Computed values

## tetragonal Sr₂Ag₂Au₄Al [#139]
r2SCAN meta-GGA results
spectral position of the reflectivity minimum: 630 nm
reflectance at the dip minimum: 61 %

## orthorhombic Cr₂RhPt [#25]
r2SCAN meta-GGA results
PDOS(E_F) of chromium 3d orbitals per eV per atom of Cr: 0.74
PDOS(E_F) of rhodium 4d orbitals per eV per atom of Rh: 0.56
PDOS(E_F) of platinum 5d orbitals per eV per atom of Pt: 0.41